First-principles data

rutile TiO2 (space group P42/mnm), Os on Ti's site, charge +2, spin 1, about C2h symmetry, nucleus: Ti with 6 O at 1.92 to 2.01 Å, 3.6 Å from the atom with the most spin, mean of 2 alike
functional: PBEsol on HSE06 geometries
remark: hardly checked against measurements for such a metal
⁴⁷Ti isotropic hyperfine coupling constant: -1.30 MHz
⁴⁷Ti anisotropic hyperfine coupling b (A∥ = a + 2b): -0.26 MHz